First-principles data

With DFT (r2SCAN), we obtain for ordered Ge0.25Si0.75 (Cmcm, no. 63) (-1.5% equibiaxial strain in (001)) a total energy per atom referenced to zero strain of 6.347 meV atom⁻¹ and an average in-plane stress (tensile positive) of -3.273 GPa.